DFT results

According to DFT-r2SCAN, MgZnSi$_2$As$_4$ (space group I$\bar{4}$) has an optical permittivity ε$_{opt}$ of 9.90, an ionic permittivity of 1.95, a RI of 3.15, an optical anisotropy Δn of 0.039, a below-gap reflectance of 0.268 and an α$_{el}$ of 32.1 Å³ per formula unit.

According to DFT-HSE06, RbPt2S3 (space group R-3m) has an optical permittivity ε$_{opt}$ of 6.58, a RI of 2.56, an optical anisotropy Δn of 0.987, a below-gap reflectance of 0.193 and an α$_{el}$ of 22.8 Å³ per formula unit.

According to r2SCAN+rVV10 and PBEsol+U, BaFe$_2$Se$_3$ (space group Pm) has an elastic modulus c$_{11}$ of 47.6 GPa, an elastic modulus c$_{12}$ of 25.2 GPa, an elastic modulus c$_{13}$ of 23.5 GPa, an elastic modulus c$_{22}$ of 89.9 GPa, an elastic modulus c$_{23}$ of 34.4 GPa and an elastic modulus c$_{33}$ of 57.9 GPa.

According to r2SCAN and r2SCAN+rVV10, Cs$_2$Te$_2$ (space group Pbam) has an optical permittivity ε$_{opt}$ of 5.03, an ionic permittivity of 2.94, a RI of 2.24, an optical anisotropy Δn of 0.405, a below-gap reflectance of 0.147 and an α$_{el}$ of 24.0 Å³ per formula unit.